Calculated properties

HSE06 run on theta-Al2O3 [C2/m], Hf on Al's site next to Mg on Al's site, charge +1, spin 1/2, on the Al site with 6 O at a mean 1.93 Å and the Al site with 6 O at a mean 1.93 Å, about C1 symmetry, nucleus: Al with 6 O at 1.87 to 1.96 Å, 1.96 Å from the atom with the most spin (remark: HSE06, which gave the structure, may spread the hole too far; the isotropic part lacks core polarization) finished: isotropic hyperfine parameter a for ²⁷Al = -15.7 MHz, b(²⁷Al) = (A∥ − A_iso)/2 = 1.05 MHz
HSE06 run on wurtzite aluminium nitride [No. 186], zinc-magnesium pair (Zn_Al–Mg_Al), charge -1, spin 1/2, about Cs symmetry, nucleus: Al with 4 N at 1.86 to 1.90 Å, 1.86 Å from the atom with the most spin, mean of 2 alike (remark: the isotropic part lacks core polarization) finished: isotropic hyperfine parameter a for ²⁷Al = -24.5 MHz, b(²⁷Al) = (A∥ − A_iso)/2 = 0.70 MHz